Simulation summary

* Br-covered Cu(100) at a coverage of 3.9 Br atoms/nm², starting from the clean surface, reaction HBr(g) → Br(surface) + 1/2 H2(g), 1.01 nm² cell: rev-vdW-DF2//r2SCAN+rVV10 (remark: r2SCAN+rVV10 missed its lab check) mean reaction energy between zero coverage and this coverage -1.57 eV
* hydroxylated β-Ga$_2$O$_3$(010) (initially 5.8 terminal and 5.8 bridging OH/nm²) with 5.8 OH/nm² replaced by F, reaction OH(surface) + 1/2 F2(g) → F(surface) + 1/2 O2(g) + 1/2 H2(g), 1.37 nm² cell: RPBE//r2SCAN+rVV10 (remark: not checked against measurements) mean reaction energy between zero coverage and this coverage -0.71 eV
* initially bare MgO(100), after adsorbing 5.7 HF per nm², reaction HF(g) → HF(surface, split or whole), 1.41 nm² cell: RPBE//r2SCAN+rVV10 (remark: not checked against measurements; a rebuilt layer, which a real surface needn't reach) mean reaction energy between zero coverage and this coverage -1.44 eV, average reaction energy from 2.8 per nm² to this coverage -1.80 eV
* H-terminated Ge(111) (one H per top Ge atom) with 7.2 H per nm² replaced by I, reaction H(surface) + HI(g) → I(surface) + H2(g), 1.25 nm² cell: rev-vdW-DF2//r2SCAN+rVV10 (remark: r2SCAN+rVV10 missed its lab check on metals) mean reaction energy between zero coverage and this coverage -0.83 eV, average reaction energy from 4.8 per nm² to this coverage -0.59 eV
* rearranged form of hydroxylated hexagonal La2O3(0001), with OH, after adsorbing 3.3 HCl per nm², reaction HCl(g) → HCl(surface, split or whole), 1.20 nm² cell: RPBE//r2SCAN+rVV10 (remark: not checked against measurements; a rebuilt layer, which a real surface needn't reach) mean reaction energy between zero coverage and this coverage -1.61 eV, average reaction energy from 1.7 per nm² to this coverage -1.59 eV
* Cl-terminated Si(111) (one Cl per top Si atom) with 5.2 Cl per nm² replaced by F, reaction Cl(surface) + 1/2 F2(g) → F(surface) + 1/2 Cl2(g), 1.15 nm² cell: rev-vdW-DF2//r2SCAN+rVV10 (remark: r2SCAN+rVV10 missed its lab check on metals) mean reaction energy between zero coverage and this coverage -1.98 eV
* initially bare monoclinic ZrO$_2$ ($\bar{1}$11) surface after exchanging 0.8 O nm⁻² for 2 Cl apiece, reaction O(surface) + 2 HCl(g) → 2 Cl(surface) + H2O(g), 1.33 nm² cell: RPBE//r2SCAN+rVV10 (remark: not checked against measurements) mean reaction energy between zero coverage and this coverage -1.37 eV
* initially bare AlN(10$\bar{1}$0), after replacing 4.3 N per nm² by 3 Cl each, reaction N(surface) + 3/2 Cl2(g) → 3 Cl(surface) + 1/2 N2(g), 0.93 nm² cell: HSE06//r2SCAN+rVV10 (remark: not checked against measurements; a rebuilt layer, which a real surface needn't reach) mean reaction energy between zero coverage and this coverage -5.03 eV
* H-covered diamond(100) at 15.8 H atoms/nm², starting from the clean (2×1) symmetric-dimer surface, reaction H(g) → H(surface), 1.01 nm² cell: HSE06//r2SCAN+rVV10 (remark: r2SCAN+rVV10 missed its lab check on metals; r2SCAN+rVV10's magnetism here may be an artefact) mean reaction energy between zero coverage and this coverage -4.30 eV
* N-covered Al(110) at a coverage of 4.4 N atoms/nm², starting from the clean surface, reaction 1/2 N2(g) → N(surface), 0.90 nm² cell: r2SCAN+rVV10 (remark: this method missed its lab check; a rebuilt layer, which a real surface needn't reach) mean reaction energy between zero coverage and this coverage -1.75 eV, average reaction energy from 2.2 per nm² to this coverage -1.93 eV
* amorphous HfO2 with 6.7 OH per nm², after replacing 3.3 OH per nm² by Cl, reaction OH(surface) + HCl(g) → Cl(surface) + H2O(g), 1.20 nm² cell: r2SCAN+rVV10 (remark: not checked against measurements; a rebuilt layer, which a real surface needn't reach; one patch of a glass that a learned potential made) mean reaction energy between zero coverage and this coverage -0.41 eV, average reaction energy from 1.7 per nm² to this coverage -0.29 eV
* initially clean anatase TiO$_2$(101) after adsorption of 5.2 HCl/nm², reaction HCl(g) → HCl(surface, split or whole), 1.16 nm² cell: RPBE//r2SCAN+rVV10 (remark: not checked against measurements) mean reaction energy between zero coverage and this coverage -0.49 eV, average reaction energy from 3.4 per nm² to this coverage -0.54 eV
* Si$_{0.5}$Ge$_{0.5}$(100)-(2×1), one H per dimer atom, with 4.9 H per nm² then replaced by F, reaction H(surface) + HF(g) → F(surface) + H2(g), 1.23 nm² cell: r2SCAN+rVV10 (remark: this method missed its lab check on metals; a rebuilt layer, which a real surface needn't reach; one random arrangement of the alloy) mean reaction energy between zero coverage and this coverage -0.85 eV, average reaction energy from 3.3 per nm² to this coverage -0.48 eV
* hydroxylated wurtzite ZnO(0001) (5.6 bridging OH nm⁻²) after F substitution of 3.7 OH nm⁻², reaction OH(surface) + 1/2 F2(g) → F(surface) + 1/2 O2(g) + 1/2 H2(g), 1.08 nm² cell: r2SCAN+rVV10 (remark: not checked against measurements; the polar slab has an unscreened field) mean reaction energy between zero coverage and this coverage -0.76 eV
* 4H-SiC(0001), with one H on each top Si atom, after adsorbing 3.1 HF per nm², reaction HF(g) → HF(surface, split or whole), 0.98 nm² cell: (RPA+rSE)@PBEsol//r2SCAN+rVV10 (remark: r2SCAN+rVV10 missed its lab check on metals; a rebuilt layer, which a real surface needn't reach; on the hexagonally stacked one of this polytype's two terraces) mean reaction energy between zero coverage and this coverage -1.00 eV
* restructured a-InGaZnO$_4$ with OH groups after adsorption of 6.9 HCl molecules per nm², reaction HCl(g) → HCl(surface, split or whole), 1.16 nm² cell: RPBE//r2SCAN+rVV10 (remark: not checked against measurements; a rebuilt layer, which a real surface needn't reach; one patch of a glass that a learned potential made) mean reaction energy between zero coverage and this coverage -0.92 eV, average reaction energy from 5.2 per nm² to this coverage -1.02 eV